DFT results

At the r2SCAN level, RhPdCu₆ [No. 123] shows a unit cell dimension a of 3.651 Å and a lattice parameter c of 7.360 Å.

At the PET-MAD-S 1.6 (machine-learned potential) level, the (110) facet of MoPt₂Ge₃ [No. 26] (slab thickness = 10.1 Å) shows a surface energy per unit area of 1.47 J m⁻².

At the PBEsol level, the (100) facet of Y₂Sc₂AlN₅ [No. 12] (slab thickness = 18.8 Å) (remark: doubtful: the gap is so narrow that the bands may be crossed or inverted) shows a computed energy band gap of 0.02 eV.

According to PET-OMat-S (machine-learned potential), CrFe₂Rh₃ [No. 65] has an atomic volume of 13.2 Å³/atom.

At the rev-vdW-DF2 level, V_Te⁰ (site 2 of 10) in Ta₄WTe₁₀ [No. 8] (45-atom supercell) shows an electronic density of states near the Fermi level (within about 0.4 eV) of 0.536 states/eV per atom.

At the PBEsol level, the (111) facet of VPd₃ [No. 221] (slab thickness = 11.1 Å) shows a total magnetic moment per atom of 0.24 μB/atom.

At the LAK level, C_Si⁰ (site 2 of 6) in SnSi₆C [No. 156] (32-atom supercell) (remark: doubtful: the k-mesh, or the interpolation on it, may be too coarse) shows an electronic density of states near the Fermi level (within about 0.4 eV) of 0.132 states/eV per atom.

According to optB86b-vdW, a neutral Sc-on-Mg antisite in MgScNi4 [F-43m] (24-atom cell, from the pure elements) (remark: doubtful: it includes the strain energy of another functional's geometry) has a formation enthalpy of -0.61 eV.

According to TASK, the (112̄0) facet of SrRuNiO₆ [No. 149] (slab thickness = 10.0 Å) has a largest atomic spin magnetic moment of 1.250 μB.

At the HSE12s level, In_Ti in AlB2-type titanium diboride [No. 191] (1 out of 8) shows an electronic density of states near the Fermi level (within about 0.4 eV) of 0.114 states/eV per atom.

At the PBEsol level, the (001) facet of SrLa₂SnO₆ [No. 14] (slab thickness = 9.0 Å) shows a computed energy band gap of 1.96 eV.

At the r2SCAN+rVV10 level, Ti_Ga in chalcopyrite silver gallium diselenide (1 out of 8) shows a total spin moment per cell of 1 μB and a largest atomic spin magnetic moment of 0.838 μB.

At the rev-vdW-DF2 level, a neutral F interstitial in Nb2WMoSe8 [P-6m2] (36-atom cell, from the pure elements) (remark: doubtful: it includes the strain energy of another functional's geometry) shows a formation enthalpy of -0.90 eV.

At the r2SCAN level, Ti2ZrMoSe6S2 [C2] shows an electronic density of states near the Fermi level (within about 0.4 eV) of 0.307 states/eV per atom, a spin polarization near EF of 58.15 % and a largest atomic spin magnetic moment of 1.494 μB.

At the TM level, the (101) surface of Ru2ZnO6 [P42/mnm] (8.1 Å film) shows a vacuum work function of 6.23 eV.

At the DD-r2SCANH level, Bi_Sn in Sr₂SnI₆ [No. 166] (1 out of 4) shows a computed largest spacing between adjacent energy levels near the Fermi level of 1.293 eV, a computed HOMO-LUMO energy gap ΔEHL of 0.986 eV, a total spin moment per cell of 1 μB and a largest atomic spin magnetic moment of 0.479 μB.